## w-AlN, iron at the aluminum position, in its lowest form at each charge
HSE06 results
remark: not checked against measurements
formation enthalpy change ΔHf of the defect (q = +1, EF = E_VBM) at -1.5% hydrostatic volumetric strain: 27 meV
formation enthalpy change ΔHf of the defect (q = +1, EF = E_VBM) at +1.5% hydrostatic volumetric strain: -27 meV
change in defect formation energy at -2% biaxial strain in the (001) plane for charge state +1, with the Fermi level at the VBM: 21 meV
change in defect formation energy at +2% biaxial strain in the (001) plane for charge state +1, with the Fermi level at the VBM: -25 meV
strain-induced shift in formation energy for charge state q = +1 with EF at the valence band maximum, uniaxial stress along [100], ε = -1%: -2 meV
strain-induced shift in formation energy for charge state q = +1 with EF at the valence band maximum, uniaxial stress along [100], ε = +1%: -3 meV

## amorphous InGaZnO4 of low density (5.53 g/cm³), Zn atom (bonded to 4 O; to 5 O without the defect; 3.58 Å from the defect) at interstitial H (charge -1; as a hydroxyl; nearest metals Ga at 2.3 Å, Zn at 2.4 Å, Zn at 2.7 Å, Ga at 2.8 Å and In at 2.9 Å)
LAK on r2SCAN geometries results
remark: such values missed their lab check; a learned potential made the glass; metals trap two of the electrons, and in HSE06 such forms are almost never as stable as charge +1
C_Q(⁶⁷Zn): -19.1 MHz

## the reaction cyclo[CH(CH(CH3)2)CH2CH2CH(CH3)CH2CH2]* → cyclo[C(CH(CH3)2)CH2CH2CH(CH3)CH2CH2]* + H* on Ru(10-11)
optB88-vdW//rev-vdW-DF2 results
remark: the same calculation in rev-vdW-DF2 missed its lab check; a lower path, on which other bonds change too, may exist
activation energy (Ea) relative to the adsorbed reactant state: 1.41 eV
ETS relative to the gas-phase reactant: 0.02 eV

## Ge dangling bond with three Ge back-bonds in the near-interface region of Ge(001) covered by GeO2, 1.5 Å into the Ge from interface 2, total charge +1, reaction: Ge-H + H in a bond of the channel → bare Ge + H2
r2SCAN results
remark: one path at one site in one model; an end point may not be fully relaxed; more than one step, with one saddle converged; the products have a lower arrangement; only H's modes are counted; not checked against measurements
zero-point energy of the transition state minus that of the reactant state, with hydrogen: -0.115 eV
zero-point energy of the transition state minus that of the reactant state, with deuterium: -0.081 eV
ΔE_ZPE,rev (H): -0.130 eV
ΔZPE of the reverse barrier with deuterium: -0.092 eV
change in reaction energy due to zero-point energy, for hydrogen: 0.015 eV
zero-point vibrational energy (ZPVE) correction to the energy of reaction, deuterium case: 0.011 eV

## clean copper (111) versus OH-terminated amorphous SiO2 (4.1 OH/nm²), initial uptake of HfCl4 after the inhibitor 2,2,6,6-tetramethyl-3,5-heptanedione (enol) (100 Pa; a full layer wherever it stays), precursor at 10 Pa
transition-state theory on optB88-vdW//r2SCAN+rVV10 (no better than guessing on published processes) results
remark: r2SCAN+rVV10 missed its lab check on sticking probabilities; first steps on ideal surfaces, not a film's selectivity; one patch of a glass that a learned potential made; the slab has a lower form; this approach missed its lab check on selectivity; uptake on Cu(111) may be too high; uptake on SiO2 is rough
base-10 logarithm of the uptake rate on Cu(111) relative to SiO2 at 150 °C: 0.0
base-10 logarithm of the uptake rate on Cu(111) relative to SiO2 at 250 °C: 1.3

## reaction Mo(CH2CHCH2)Cp(CO)2* → Mo(CH2CHCH2)(CO)2* + (Cp)* on Mo(110)
rev-vdW-DF2 results
remark: it probably has a faster way to split; DFT didn't follow the whole path
length of the breaking Mo-C bond in the transition state: 2.32 angstrom
magnitude of the imaginary vibrational wavenumber at the saddle point, slab kept rigid: 105 1/cm
transition-state net Bader charge of the adsorbate: -2.93 e
change in forward activation energy on including zero-point energy: -0.09 eV

## amorphous SiO2 with 4.1 OH per nm², full inhibitor layer of CF3C2H4SH (bound by CF3C2H4SH + OH* → C3H4SF3* + H2O), 1.45 nm² cell, 3.4 molecules per nm²
r2SCAN+rVV10 results
remark: one patch of a glass that a learned potential made; the full layer is unfavourable at 200 °C and 100 Pa; the slab has a lower form; this layer may not form
highest occupied level of the slab relative to vacuum: -6.66 eV
lowest unoccupied state of the slab, referenced to vacuum: -2.25 eV

## TaSi2 (space group No. 180), germanium at the tantalum position, rich limits set by the pure elements or spontaneous vacancies, ignoring other compounds
PBEsol on r2SCAN geometries results
remark: not checked against measurements
solution energy of Ge under Ta-rich conditions, relative to bulk Ge: 4.59 eV
solution energy of Ge under Si-rich conditions, relative to bulk Ge: 2.85 eV

## amorphous indium gallium zinc oxide with an atomic ratio of In:Ga:Zn = 2:1:1, O atom (of a hydroxyl; neighbours Ga at 1.94 Å (which has 4 O), Zn at 2.19 Å (5 O), Zn at 2.31 Å (4 O); H at 0.973 Å; 0.97 Å from the defect) at interstitial H (charge +1; as a hydroxyl; nearest metals Zn at 2.4 Å, Ga at 2.5 Å, In at 2.7 Å, Zn at 2.8 Å and Ga at 3.1 Å)
HSE06 on r2SCAN geometries results
remark: such values missed their lab check; a learned potential made the glass
¹⁷O quadrupolar coupling constant C_Q: -5.96 MHz
quadrupole asymmetry parameter η: 0.76

## amorphous In-Ga-Zn oxide (In:Ga:Zn = 10:1:1), O atom (bonded to 2 In and 1 Ga; 2.66 Å from the defect) at an O vacancy holding two H (charge 0; as two H on metals; the missing O was bonded to 2 In, 1 Ga and 1 Zn; nearest metals Ga at 2.2 Å, Zn at 2.2 Å, In at 2.2 Å, In at 2.3 Å and In at 3.6 Å)
HSE06 on r2SCAN geometries results
remark: such values missed their lab check; a learned potential made the glass
¹⁷O quadrupolar coupling constant C_Q: 5.65 MHz

## a shorted capacitor of polar (Pca21) HfO2 (001) between SrO-ended SrVO3(001) electrodes, 8 cation planes thick, cubic perovskite SrVO3 strained to fit the film, abrupt single-domain model, polarization counted from cubic fluorite
PBEsol with a finer k-mesh on r2SCAN+rVV10 geometries results
remark: the same calculation in r2SCAN+rVV10 missed its lab check; the electrode is strained by up to 7.2%; sensitive to spin; includes any change in the interface's bonding
ΔΦB for electrons (P away from electrode − P toward electrode): -0.50 eV

## gaseous B(vinyl)3⁺, doublet, cation of: trivinylborane
ωB97X-D3(BJ) results
zero-point energy EZP: 3.563 eV

## hydroxylated α-Al2O3(0001), with 15.3 bridging OH per nm², ordered monolayer of the aminosilane C10H17NSi (O-H* + R-SiMe2(NMe2) → O-SiMe2R* + HNMe2, R = phenyl), 2.04 molecules per nm², 2 per cell
rev-vdW-DF2 results
remark: this kind of calculation missed its lab check; such changes were mostly too negative
work function shift ΔΦ on coating (vacuum-level step, excluding band bending): 0.36 eV

## reaction Rh(acac)(CO)2* → Rh(acac)(CO)* + CO* on Rh(111) precovered with 10.2 O per nm², 1.57 nm² cell, acac: acetylacetonate
RPBE//rev-vdW-DF2 results
remark: DFT didn't follow the whole path; the reactant is unbound in this method, so this means little
activation energy (Ea) relative to the adsorbed reactant state: 0.71 eV

## polar orthorhombic (Pca21) HfO2 with Al on 6.25% of the cation sites and compensating vacancies on 1.56% of the O sites, clamped to the polar phase's (001) plane at -3% biaxial strain, in its own lowest orientation, one quasi-random Hf30Al2O63 cell
r2SCAN+rVV10 results
V/N_cation: 32.40 Å^3
(σxx + σyy)/2 with z along the plane normal, tensile positive: -4.8 GPa

## 2H-WS2 (space group P63/mmc), C on S's site next to N on S's site, 2H polytype, at the measured lattice, charge -1, atom: W with 1 C at 2.03 Å, 1 N at 2.04 Å and 4 S at 2.38 to 2.39 Å, 2.0 Å from the defect
PBEsol ΔSCF on r2SCAN geometries results
remark: such values missed their lab check, which had only other elements
W 4f core-level binding energy shift from the defect-free crystal: -0.60 eV

## 4H-SiC (space group P63mc), interstitial Ag, net spin 1 μB at charge +2 and 0 μB at charge +1, in a metastable form at charge +1
HISS results
ΔQ in the one-dimensional configuration coordinate diagram (+2/+1): 0.71 amu^½ Å
largest atomic displacement between the +2 and +1 charge states: 0.06 angstrom

## the gas-phase reaction Hf(CH3O)3Cp + HOSiH2OSiH2OH → Hf(OSiH2OSiH2OH)(CH3O)2Cp + CH3OH, second reactant: a molecular model of a pair of neighbouring silanols; surface modeled: silica
transition-state theory with Eckart tunneling on PW6B95-D3(BJ)//ωB97X-D3(BJ) results
remark: not checked against measurements; a proton relay through the neighboring OH wasn't searched, and can be far lower; overstated, as the saddle lies below the reactants
log10(k∞/cm³ molecule⁻¹ s⁻¹) at 100 °C: -11.8
log10(k∞/cm³ molecule⁻¹ s⁻¹) at 200 °C: -13.1
log10(k∞/cm³ molecule⁻¹ s⁻¹) at 300 °C: -14.0
log10(k∞/cm³ molecule⁻¹ s⁻¹) at 400 °C: -14.5

## gaseous RhOF⁺, doublet, cation of: fluorooxorhodium
ωB97X-D3(BJ) results
harmonic vibrational wavenumber (mode 1 of 3, in increasing order): 189 1/cm
harmonic vibrational wavenumber (mode 2 of 3, in increasing order): 755 1/cm
harmonic vibrational wavenumber (mode 3 of 3, in increasing order): 1087 1/cm

## TaCl2(ads) → TaCl(ads) + Cl(ads) on ε-TaN(10-11) (N termination)
optB88-vdW//rev-vdW-DF2 results
remark: this method puts whole depositions too far uphill
ΔE of reaction with adsorbates at infinite separation: -0.30 eV

## zircon-type HfSiO4, silicon monovacancy, charge -1, spin 1/2, about C1 symmetry, nucleus: O with 1 Si at 1.63 Å and 2 Hf at 2.14 to 2.22 Å, 2.65 Å from the atom with the most spin
HSE06 results
remark: the sign means little, as η is near 1
¹⁷O quadrupole coupling constant: -2.58 MHz
η: 0.96

## EtOH adsorbed on bare Ta(110), coverage 0.81 per nm², reacted: split into C2H5O (on Ta) and H (on Ta), 1 O-H bond opened
rev-vdW-DF2 results
remark: the same calculation in r2SCAN+rVV10 missed its lab check; other products may be lower
E_ads for reactive adsorption from the gas phase (negative if exothermic): -3.36 eV

## free pair of neutral germanium and thallium atoms, lowest electronic state found
scalar-relativistic r2SCAN results
energy separation of the two lowest-lying electronic configurations found at an internuclear distance of 0.35 Å: 0.61 eV
energy separation of the two lowest-lying electronic configurations found at an internuclear distance of 0.45 Å: 0.25 eV
energy separation of the two lowest-lying electronic configurations found at an internuclear distance of 0.5 Å: 0.55 eV
energy separation of the two lowest-lying electronic configurations found at an internuclear distance of 1 Å: 0.17 eV
energy separation of the two lowest-lying electronic configurations found at an internuclear distance of 1.8 Å: 0.66 eV
energy separation of the two lowest-lying electronic configurations found at an internuclear distance of 2 Å: 0.02 eV

## trivalent silicon defect bonded to three Si atoms near the interface of Hf0.5Zr0.5O2/SiO2 on Si(001), 0.6 Å into the Si from interface 1, the upper (001) face of Si against SiO2
HSE06 results
remark: one site in one model; one charge is only metastable; this method failed its lab check
vertical transition level relative to the Si valence band maximum, q = +1 → 0: 0.33 eV
E(q = 0, geometry of q = +1) − E(q = 0, relaxed geometry): 0.33 eV
ΔQ = (Σ mi ΔR_i²)^½ between charge states +1 and 0: 3.3 amu^½ Å

## zincblende GaAs, interstitial silicon, in the lowest form on its migration path
PBEsol results
remark: the same calculation in r2SCAN missed its lab check
relaxation volume (charge state +2, electron reservoir at the VBM): 19.9 Å^3
relaxation volume in charge state +2 with the Fermi level at the conduction band minimum: 54.2 Å^3

## Cr(CO)6 adsorbed on Si(100)-(2×1), with one OH and one H on each dimer, and every OH on the same side of the row, coverage 0.85 per nm², intact
r2SCAN+rVV10 results
remark: the clean slab may have lower forms; some Bader basins are ill defined
net Bader charge of the adsorbate: -0.04 e

## cubic TaC, chromium at the tantalum position
PBEsol results
remark: not checked against measurements
relaxation volume: -3.5 Å^3
solute local moment: 1.7 Bohr magnetons
change in total magnetic moment due to the defect: 1.6 Bohr magnetons
formation energy sensitivity to equibiaxial tensile strain in the (001) plane, ∂E_form/∂ε: 126 meV/%
dE_f/dε (uniaxial stress ∥ [100], tensile ε > 0): 54 meV/%

## Cl transfer from adsorbed Al(N(CH3)2)3Cl to the Al-terminated θ-CuAl2(001) surface (leaving adsorbed Al(N(CH3)2)3)
optB88-vdW//rev-vdW-DF2 results
remark: the same calculation in rev-vdW-DF2 missed its lab check
activation energy (Ea) relative to the adsorbed reactant state: 0.95 eV

## 3C-SiC (F-43m) with In on 1.56% of the Si sites (7.6×10²⁰ cm⁻³), periodic array of neutral dopants, at the undoped r2SCAN lattice, no spin-orbit coupling
TASK on r2SCAN geometries results
remark: not checked against measurements; its carriers are neither clearly free nor bound
EC(doped) − EC(undoped) with the host cores aligned: 0.058 eV
spectral weight retained by the conduction band edge: 98 %
In character at the bottom of the conduction band: 1.5 %
difference in conduction band edge energy between spin channels (minority minus majority): 0.001 eV

## bare RuAl(110) surface, C atom (bonded to 3 C, and to Ru of the surface) of intact adsorbed Ru(EtCp)2, coverage 1.00 per nm²
RPBE ΔSCF on r2SCAN+rVV10 geometries results
remark: not checked against measurements; partly dissociated, with a bond stretched by over 18%; at best metastable, as a reacted form is lower
core-level C 1s binding-energy shift (relative to C bonded to 3 C and Ru in gaseous Ru(EtCp)2, after adding the adsorbate-free surface's work function): -0.95 eV

## gaseous ZrCl3(OCH2CF3), name: trichloro(2,2,2-trifluoroethoxo)zirconium
ωB97M-V//ωB97X-D3(BJ) results
Cl 3p contribution to the orbital from which the electron is removed in vertical ionisation: 50 %
O 2p contribution to the orbital from which the electron is removed in vertical ionisation: 38 %
H 1s contribution to the orbital from which the electron is removed in vertical ionisation: 7 %
r.m.s. radius of the orbital that loses an electron on vertical ionisation: 2.4 angstrom

## OSG network (SiCOH) of composition Si27C18O45H54 with 1.5 silicon atoms per CH3 group, reaction Si-O + H2O → Si-OH + H-O of one molecule with one Si-O bond, lowest found in a search over such bonds
PBE0-D3(BJ) on r2SCAN+rVV10 geometries results
remark: barely checked against measurements; the glass is a bond-switching model; probably about 0.2 eV too low, to judge by coupled cluster on molecules
transition state energy ETS (referenced to the free gas and pristine glass): 0.94 eV